First-principles data

| crystal | symmetry | case | theory | remark | formation energy with Fermi level in mid gap [eV] |
|---|---|---|---|---|---|
| Y3TaO7 | C2221 | O vacancy, site 8c at 0.18 0.37 0.54, in the growth that favours it most | r2SCAN with HSE06 band edges | further charges may be stable | -1.15 |